| compound | case | functional | remark | result |
|---|---|---|---|---|
| F_O defect in a-In-Ga-Zn-O with a cation ratio of In:Ga:Zn = 2:1:1 | mean over sites | r2SCAN | a learned potential made the glass; not checked against measurements | Fermi level, counted upwards from the conduction band minimum, at which the ion takes two electrons and parts into a neutral O vacancy and a distant ion (charge +1) 0.84 eV |
| Ge(110) surface with all other surface sites capped by H | reaction SnCl3* + H* → SnCl2* + HCl(g) (elimination from an adsorbed fragment; the group's Cl leaves with the other site's H) at two bonded surface atoms (Ge-SnCl3 and Ge-H), 1.36 nm² cell | rev-vdW-DF2//r²SCAN+rVV10 | not checked against measurements; the path's product lies well above the lowest | overall reaction energy, products separated 1.53 eV |